Simulation summary

Cs substituting for Ba (site 2 of 2) in Ba6NO3F2 [C2/m] (1 in 18) was studied in DFT-HSE06, where its average DOS within approximately ±0.4 eV of the Fermi level equals 0.153 states/eV per atom.
Cd substituting for Cu in Li5CuO4 [C2/m] (1 in 7) was studied in DFT-PBEsol, where its substitution energy equals 0.75 eV.
Mn₅Fe₃Co₄Sn₂Si₂ [I4̄2m] was studied in DFT-PBEsol, where its density ρ equals 8.611 g/cm³, its mean NN distance equals 2.432 angstrom, its a-axis length equals 5.648 angstrom, its cell parameter along the c axis equals 11.74 angstrom, its Mn–neighbour distance averaged over the 8 closest atoms equals 2.498 angstrom and its Fe–neighbour distance averaged over the 8 closest atoms equals 2.453 angstrom.
Within BLYP, a SrY₃In₂(110) slab [Pmc2₁] (film thickness 4.7 Å) (remark: doubtful: it includes the strain energy of another functional's geometry) is found to have a surface energy per unit area of 0.79 J/m2.